When a Ga atom (bonded to 5 O at 1.90 to 1.99 Å) in amorphous oxide of In and Ga in the atomic ratio 1:2 (defect-free, quenched sample 6) is calculated with HSE06 on r2SCAN geometries (remark: such values missed their lab check; a learned potential made the glass), the C_Q (e²qQ/h) of ⁷¹Ga is 19.5 MHz.